a-SiO$_{2}$ (4.1 OH/nm²), reaction O-[C5H13O2Si]* + Hf(NMe2)4 → O-Hf(NMe2)3* + [C5H13O2Si]NMe2 (Hf(NMe2)4 = tetrakis(dimethylamido)hafnium) at a full inhibitor layer of trimethoxy(propyl)silane (bound by Si(nPr)(OMe)3 + H* → SiC5H13O2* + CH4O; 2.8 per nm²), simulation cell cross-section 1.45 nm² | optB88-vdW//r2SCAN+rVV10 (remark: not checked against measurements; one patch of a glass that a learned potential made; the slab has a lower form) | E$_{TS}$ − E(separated reactants): 1.94 eV | activation barrier relative to the adsorbed state: 2.88 eV | reaction energy from the separated reactants to the adsorbed products: 0.82 eV | reaction energy from the separated reactants to the separated products: 0.26 eV
amorphous Si3N4 with 4.3 NH2 and 4.3 NH per nm², reaction [C2H2N3]* + HfCp(NMe2)3 → NMe2* + [C2H2N3]Hf(C5H5)(NMe2)2 (HfCp(NMe2)3 = (cyclopentadienyl)tris(dimethylamido)hafnium) at a full inhibitor layer of 1,2,4-triazole (bound by triazole + NH2* → C2H2N3* + NH3; 3.4 per nm²), less one molecule per cell,, 1.16 nm² cell | HSE06-D3(BJ)//r2SCAN+rVV10 (remark: not checked against measurements; a lower path may exist; its edge-sharing tetrahedra may be unusually reactive; one patch of a glass that a learned potential made; the slab has a lower form) | E$_{TS}$ − E(separated reactants): 1.15 eV | activation barrier relative to the adsorbed state: 2.39 eV